DFT results

Compound; Symmetry; System; Method; Calculated band gap [eV]
Tl₃SeO₄F; I4/mcm, No. 140; uniaxial [001] strain of +2.4%, laterally clamped; HSE06@PBE; 4.05